Computed values

Q: What does DD-PBE0 on HSE06 geometries give for F on O's site in θ-Al2O3 in C2/m (charge 0, spin 1/2, on the O site with 3 Al at a mean 1.79 Å, about Cs symmetry, nucleus: O with 4 Al at 1.80 to 1.99 Å, 1.8 Å from the atom with the most spin, mean of 2 alike) (remark: this charge is never the stable one)?
A: The isotropic ¹⁷O hyperfine coupling a is -64.2 MHz, the axial ¹⁷O hyperfine coupling b (A∥ = a + 2b) is -6.24 MHz, the quadrupole coupling eQVzz/h of ¹⁷O is -0.76 MHz and the net spin on the atom (in its Voronoi cell) is 0.051 electrons.

Q: What does DD-PBE0 on HSE06 geometries give for a vacancy of O next to a vacancy of Zn in wurtzite ZnO in P63mc (charge +2, spin 1, about Cs symmetry, nucleus: O with 3 Zn at 1.90 to 1.91 Å, 3.38 Å from the atom with the most spin)?
A: The isotropic ¹⁷O hyperfine coupling a is -7.06 MHz, the axial ¹⁷O hyperfine coupling b (A∥ = a + 2b) is -5.60 MHz, the quadrupole coupling eQVzz/h of ¹⁷O is 1.81 MHz and the net spin on the atom (in its Voronoi cell) is 0.076 electrons.